Simulation summary

- beta-gallium sesquioxide, pair made of a Ga-site vacancy and a Zr-for-Ga substitution (V_Ga–Zr_Ga), charge state -2, at the Ga site coordinated by 4 O at 1.84–1.87 Å: DFT-r2SCAN (remark: such values missed their lab check, which had only other elements) Ga 2p binding-energy shift from the defect-free crystal in the initial-state approximation (average of 4 atoms 2.9 Å from the defect center) -0.53 eV, Ga 2p binding-energy shift from the defect-free crystal in the initial-state approximation (average of 3 atoms 3.4 Å from the defect center) -0.57 eV
- wurtzite gallium mononitride [#186], pair made of interstitial Be and a Cd-for-Ga substitution (Be_i–Cd_Ga), charge state +1: DFT-r2SCAN (remark: such values missed their lab check, which had only other elements) Ga 2p binding-energy shift from the defect-free crystal in the initial-state approximation (average of 2 atoms 2.0 Å from the defect center) 0.94 eV, Ga 2p XPS binding energy shift from the pristine host (initial-state approximation, one atom 2.2 Å away from the defect center) 0.58 eV, initial-state ΔEB(Ga 2p) w.r.t. perfect crystal (avg. of 2 atoms at r = 3.9 Å from defect center, lower-valued of 2 site types at this r) 0.73 eV, initial-state Ga 2p core-level shift (CLS, binding-energy scale) from pristine bulk for one atom in the shell 3.9 Å from the defect center, higher in value of the shell's 2 site classes 1.08 eV, Ga 2p XPS binding energy shift from the pristine host (initial-state approximation, one atom 4.8 Å away from the defect center) 0.70 eV